Simulation summary

When the (11-3) face of double perovskite NiMnIn2O6 is calculated with r2SCAN, the γ_surf is 1.44 J m⁻².
When PaPt2Al (P63/mmc, hexagonal) is calculated with r2SCAN, the bulk modulus B0 is 180 GPa.
We ran r2SCAN on BaAgIn6 (P4/mmm, tetragonal) and found that its bulk modulus B0 is 45 GPa.
When TeSe2 (C2) is calculated with an independent-particle absorption spectrum (r2SCAN, shifted to HSE06's gap), the calculated optical absorption edge minus bandgap is 0.06 eV, the optical birefringence at 589 nm is 0.486 and the real refractive index (589 nm) is 5.73.
When In5Bi3 (I4/mcm) is calculated with Meep, on r2SCAN+rVV10, the wire-grid extinction ratio (ER) at λ = 193 nm is 3.1 dB and the wire-grid polarizer transmittance at 193 nm is 28 %.
We ran r2SCAN on SrIrSnH2 (P63/mmc, hexagonal) and found that its mass per unit volume is 8.08 g cm⁻³, its E_hull (compound itself excluded from the hull) is 51 meV atom⁻¹, its cohesive energy (E_coh) is 3.95 eV per atom and its total DOS at the Fermi energy is 0.33 per eV per atom.
When CaGdPd2As2 (P63/mmc, hexagonal) is calculated with r2SCAN (remark: the magnetic order is undecided), the net magnetic moment μ is 0.00 Bohr magnetons per atom.
We ran r2SCAN on defect chalcopyrite ZnGa2S4 (I-4) and found that its ion-clamped dielectric constant (r²SCAN) is 5.51.
We ran r2SCAN on LuPt2B (P6222) and found that its λ⟨ω²⟩ (r2SCAN) is 167 meV² and its logarithmic moment ω_log of the Eliashberg spectral function at the r2SCAN level is 15.1 meV.
When Ba4P (Fdd2, orthorhombic) is calculated with r2SCAN, the mass per unit volume is 3.50 g cm⁻³, the cohesive energy (E_coh) is 2.91 eV per atom and the total DOS at the Fermi energy is 0.25 per eV per atom.
We ran r2SCAN on the (11-20) surface of Nb3Mo13 (R-3m) and found that its γ_surf is 2.95 J m⁻².
We ran r2SCAN+rVV10 on BaSnF6 (barium hexafluorostannate) (R-3, rhombohedral) and found that its net magnetic moment μ is 0.00 Bohr magnetons per atom.
When Ba3Hf2O7 (I4/mmm) is calculated with r2SCAN0, the calculated minimum direct band gap is 6.33 eV, the mass per unit volume is 7.79 g cm⁻³ and the E_hull (compound itself excluded from the hull) is -1 meV atom⁻¹.
We ran r2SCAN on laurionite-type lead iodide hydroxide and found that its shear elastic modulus is 11 GPa and its Young's modulus is 29 GPa.
When Pr4Re6O19 (I23) is calculated with r2SCAN, the cell volume per atom is 12.6 A^3/atom.
We ran r2SCAN on In2Si2O7 (indium disilicate) (C2/m, monoclinic) and found that its net magnetic moment μ is 0.00 Bohr magnetons per atom.
When SrW4O12 (Im-3m, cubic) is calculated with Boltzmann equation in r2SCAN (remark: without scattering by electrons; metallic, and in good metals electrons carry most of the heat; the lattice part leaves out scattering by electrons, so may be too high), the anisotropy factor κ_lat(max)/κ_lat(min) at room temperature from the BTE with the r2SCAN meta-GGA is 1.00, the κ_lat along the lowest-conductivity axis (T = 300 K, BTE, r²SCAN) is 18.95 W/m-K, the BTE-calculated mean phonon thermal conductivity κph at room temperature using the r²SCAN functional is 18.95 W/m-K and the direction-averaged κL (r2SCAN, 300 K, 20 nm grains) is 8.87 W/m-K.
When TlPt2Se3 (P-3m1) is calculated with AMSET without the carriers' screening of phonons (r2SCAN's bands fitted to HSE06's, with spin-orbit coupling), the thermoelectric power from AMSET for 10¹⁹ electrons/cm³ at 900 K is -328 μV K⁻¹, the intrinsic electron–polar-phonon scattering rate at 900 K is 41.8 per ps, the relative contribution of polar optical phonons to electron scattering in the pure crystal at 900 K is 83 % and the electrical conductivity at an electron concentration of 10¹⁹ cm⁻³ and 900 K (AMSET) is 159 S/cm.
We ran r2SCAN on the (11-23) face of NiTi3S6 (R-3, rhombohedral) and found that its work function Φ is 5.11 eV.
When Pt2Si3 (P63/mmc, hexagonal) is calculated with r2SCAN, the enthalpy of formation is -0.54 eV per atom.
When CaPb3 (Pm-3m, cubic) is calculated with r2SCAN, the mass per unit volume is 9.26 g cm⁻³, the E_hull (compound itself excluded from the hull) is -49 meV atom⁻¹, the cohesive energy (E_coh) is 3.04 eV per atom and the total DOS at the Fermi energy is 0.26 per eV per atom.
When triclinic silver dimolybdate is calculated with r2SCAN+rVV10, the mass per unit volume is 6.08 g cm⁻³, the E_hull (compound itself excluded from the hull) is -8 meV atom⁻¹ and the cohesive energy (E_coh) is 5.10 eV per atom.
We ran r2SCAN on wolframite-type manganese molybdate and found that its net magnetic moment μ is 0.00 Bohr magnetons per atom.
We ran r2SCAN on SrIrIn4 (Pmma, orthorhombic) and found that its net magnetic moment μ is 0.00 Bohr magnetons per atom.